Task: estimate the PBEsol ΔSCF on r2SCAN+rVV10 geometries result for a C atom (in a molecule with no bond to the surface; bonded to H and 2 C; one of 4 alike) of intact adsorbed benzotriazole on α-cristobalite SiO2 (101) with silanol number αOH = 4.9 nm⁻² (single silanols) (0.61 nm⁻² coverage) (remark: its lab check passed, but had no case like this).
Answer: binding energy Eb of the carbon 1s level with respect to the vacuum level of the surface without adsorbates (calibrated to one measured line) 290.63 eV